- a-In-Ga-O (cation ratio In:Ga = 1:1), In atom (bonded to 4 O; to 5 O without the defect; 2.44 Å from the defect) at an O vacancy (charge 0; the missing O was bonded to 3 In and 1 Ga; nearest metals In at 1.6 Å, In at 2.0 Å, Ga at 2.4 Å, In at 2.4 Å and In at 3.7 Å): HSE06 on r²SCAN geometries (remark: such values missed their lab check, which had only other elements; a learned potential made the glass) ¹¹⁵In nuclear quadrupole coupling constant (C_Q) 194 MHz
- a-In-Zn-O (cation ratio In:Zn = 2:1), In atom (bonded to 5 O; 2.38 Å from the defect) at interstitial H (charge -1; as a hydroxyl; nearest metals In at 2.4 Å, In at 2.7 Å, In at 2.7 Å, In at 3.3 Å and In at 3.4 Å): HSE06 on r²SCAN geometries (remark: such values missed their lab check, which had only other elements; a learned potential made the glass; it may ionize in a larger cell; metals trap two of the electrons, and in HSE06 such forms are almost never as stable as charge +1; the sign means little, as η is near 1) ¹¹⁵In nuclear quadrupole coupling constant (C_Q) 269 MHz
- a-In-Zn-O (cation ratio In:Zn = 1:2), In atom (bonded to 5 O; 3.76 Å from the defect) at interstitial H (charge -1; as a hydroxyl; nearest metals Zn at 2.5 Å, In at 2.8 Å, Zn at 2.9 Å, Zn at 3.1 Å and In at 3.1 Å): HSE06 on r²SCAN geometries (remark: such values missed their lab check, which had only other elements; a learned potential made the glass; it may ionize in a larger cell; metals trap two of the electrons, and in HSE06 such forms are almost never as stable as charge +1) ¹¹⁵In nuclear quadrupole coupling constant (C_Q) -170 MHz
- low-density amorphous InGaZnO4 (5.53 g/cm³), In atom (with a share of the trapped electrons; neighbours O at 2.11, 2.13, 2.38 and 2.56 Å; nearest metal In at 2.81 Å; 1.45 Å from the defect) at an O vacancy with one H 2.2 Å away (charge -1; as H on metal; the missing O was bonded to 2 In and 1 Ga; the metals nearest to the vacant site are In at 1.4 Å, In at 1.9 Å, Ga at 2.9 Å, Zn at 3.0 Å and Ga at 3.1 Å): DFT-r2SCAN (remark: such values missed their lab check, which had only other elements; a learned potential made the glass; it may ionize in a larger cell; metals trap two of the electrons, and in HSE06 such forms are almost never as stable as charge +1; the sign means little, as η is near 1) ¹¹⁵In nuclear quadrupole coupling constant (C_Q) 356 MHz, EFG asymmetry parameter η 0.99
- a-In-Ga-O (cation ratio In:Ga = 1:2), In atom (bonded to 5 O and 1 H; to 5 O without the defect; 2.38 Å from the defect) at interstitial H (charge -1; as H on metal; nearest metals Ga at 1.8 Å, In at 2.1 Å, In at 2.4 Å, In at 3.3 Å and Ga at 3.5 Å): LAK on r²SCAN geometries (remark: such values missed their lab check, which had only other elements; a learned potential made the glass; usually not the lowest form at this charge; includes a lasting rearrangement of the glass) ¹¹⁵In nuclear quadrupole coupling constant (C_Q) -234 MHz
- a-In-Zn-O (cation ratio In:Zn = 5:1), In atom (bonded to 6 O at 2.16 to 2.24 Å), non-defective cell, melt-quench realization 7: LAK on r²SCAN geometries (remark: such values missed their lab check, which had only other elements; a learned potential made the glass) ¹¹⁵In nuclear quadrupole coupling constant (C_Q) -129 MHz
- a-In2O3, In atom (bonded to 6 O; 3.68 Å from the defect) at an O vacancy with one H 2.1 Å away (charge -1; as H on metal; the missing O was bonded to 3 In; the metals nearest to the vacant site are In at 1.6 Å, In at 1.8 Å, In at 2.1 Å, In at 3.6 Å and In at 3.8 Å): HSE06 on r²SCAN geometries (remark: such values missed their lab check, which had only other elements; a learned potential made the glass; it may ionize in a larger cell; metals trap two of the electrons, and in HSE06 such forms are almost never as stable as charge +1) ¹¹⁵In nuclear quadrupole coupling constant (C_Q) 169 MHz
- amorphous indium gallium zinc oxide with an atomic ratio of In:Ga:Zn = 1:1:4, In atom (bonded to 5 O at 2.06 to 2.27 Å), non-defective cell, melt-quench realization 6: LAK on r²SCAN geometries (remark: such values missed their lab check, which had only other elements; a learned potential made the glass) ¹¹⁵In nuclear quadrupole coupling constant (C_Q) -305 MHz
- a-In-Zn-O (cation ratio In:Zn = 1:3), In atom (bonded to 5 O; 3.54 Å from the defect) at an O vacancy with one H 3.0 Å away (charge -1; as H on metal; the missing O was bonded to 1 In and 3 Zn; the metals nearest to the vacant site are Zn at 1.4 Å, Zn at 1.5 Å, In at 2.1 Å, Zn at 2.5 Å and Zn at 3.2 Å): LAK on r²SCAN geometries (remark: such values missed their lab check, which had only other elements; a learned potential made the glass; it may ionize in a larger cell; metals trap two of the electrons, and in HSE06 such forms are almost never as stable as charge +1) ¹¹⁵In nuclear quadrupole coupling constant (C_Q) -172 MHz
- amorphous In-Ga-Zn oxide (In:Ga:Zn = 2:1:2), In atom (bonded to 5 O at 2.04 to 2.29 Å), defect-free, quenched sample 5: r²SCAN with semicore states (remark: such values missed their lab check, which had only other elements; a learned potential made the glass) ¹¹⁵In nuclear quadrupole coupling constant (C_Q) 212 MHz
- amorphous In-Ga-Zn oxide (In:Ga:Zn = 4:1:1), In atom (bonded to 5 O at 2.04 to 2.43 Å), defect-free, quenched sample 6: r²SCAN with semicore states (remark: such values missed their lab check, which had only other elements; a learned potential made the glass) ¹¹⁵In nuclear quadrupole coupling constant (C_Q) -322 MHz
- amorphous indium gallium zinc oxide with an atomic ratio of In:Ga:Zn = 2:3:1, In atom (bonded to 4 O at 2.01 to 2.10 Å), non-defective cell, melt-quench realization 4: LAK on r²SCAN geometries (remark: such values missed their lab check, which had only other elements; a learned potential made the glass) ¹¹⁵In nuclear quadrupole coupling constant (C_Q) -311 MHz
- amorphous indium gallium zinc oxide with an atomic ratio of In:Ga:Zn = 10:1:1, In atom (bonded to 6 O at 2.09 to 2.31 Å) (the higher in coupling of 2 such), non-defective cell, melt-quench realization 5: LAK on r²SCAN geometries (remark: such values missed their lab check, which had only other elements; a learned potential made the glass) ¹¹⁵In nuclear quadrupole coupling constant (C_Q) 206 MHz
- amorphous indium gallium zinc oxide with an atomic ratio of In:Ga:Zn = 1:2:1, In atom (neighbours O at 2.06, 2.08, 2.10 and 2.10 Å; nearest metal Ga at 3.19 Å; 3.4 Å from the defect) at interstitial H (charge +1; as a hydroxyl; nearest metals Ga at 2.4 Å, Zn at 2.6 Å, Ga at 2.7 Å, Ga at 3.3 Å and In at 3.4 Å): HSE06 on r²SCAN geometries (remark: such values missed their lab check, which had only other elements; a learned potential made the glass) ¹¹⁵In nuclear quadrupole coupling constant (C_Q) 199 MHz, EFG asymmetry parameter η 0.81
- amorphous indium gallium zinc oxide with an atomic ratio of In:Ga:Zn = 1:3:2, In atom (with a share of the trapped electrons; neighbours O at 2.19, 2.26, 2.28, 2.33 and 2.39 Å; nearest metal Zn at 2.76 Å; 1.8 Å from the defect) at an O vacancy (charge 0; the missing O was bonded to 1 In and 2 Zn; nearest metals Zn at 1.8 Å, In at 1.8 Å, Zn at 1.8 Å, In at 3.4 Å and In at 3.4 Å): DFT-r2SCAN (remark: such values missed their lab check, which had only other elements; a learned potential made the glass; the sign means little, as η is near 1) ¹¹⁵In nuclear quadrupole coupling constant (C_Q) -203 MHz, EFG asymmetry parameter η 0.98
- amorphous indium gallium zinc oxide with an atomic ratio of In:Ga:Zn = 3:2:1, In atom (bonded to 6 O at 2.08 to 2.47 Å), non-defective cell, melt-quench realization 7: LAK on r²SCAN geometries (remark: such values missed their lab check, which had only other elements; a learned potential made the glass) ¹¹⁵In nuclear quadrupole coupling constant (C_Q) 226 MHz